| Compound | Space group | Case | Theory | Mean LTC in 50 nm grains at room temperature from Boltzmann transport calculations using a machine-learned force field [W/(m·K)] |
|---|---|---|---|---|
| In7Te10 | R32 | temperature: 300, grain: 50 | Boltzmann equation in PET-OMAD, on a structure that the potential relaxed and DFT didn't | 0.26 |
| iron cobaltite | P4_122 | temperature: 300, grain: 50 | Boltzmann equation in PET-OMat, on a structure that the potential relaxed and DFT didn't | 7.67 |